{"formula": "IrSbYb(210) surface", "sg": "Pnma", "xc": "RPBE", "RPBE molecular adsorption energy of N2 [eV]": -0.34}
{"formula": "CoFe7(110) surface", "sg": "Im-3m", "case": "slab: large", "xc": "r2SCAN meta-GGA", "C adsorption energy (r2SCAN) [eV]": 1.39, "O adsorption energy (r2SCAN) [eV]": -1.14, "r2SCAN adsorption energy of C relative to that of O [eV]": 2.53}